* ordered In$_{0.5}$Al$_{0.5}$P in P$\bar{4}$m2, #115, Mo on the In site: r2SCAN distance from the Mo atom to its nearest neighbour, P (charge +1) 2.40 Å, displacement of the Mo atom from the lattice site (charge +1) 0.02 Å